crystal	system	functional	remark	energy of the overall reaction per atom removed [eV]
(101̄0) LaCl₃ surface	reaction La* + 3 Cl* + C2H6(g) → La vacancy + LaCl2(C2H5)(g) + HCl(g) at a top La atom (originally bonded to 8 Cl), 1.96 nm² cell	HSE06-D3(BJ)//r²SCAN+rVV10	r2SCAN+rVV10 missed its lab check on which materials etch	7.67